| formula | observed | functional | calculated electronic band gap [eV] |
|---|---|---|---|
| ilmenite magnesium metatitanate | band gap = 3.7 eV (geikielite) | PBE0 | 6.15 |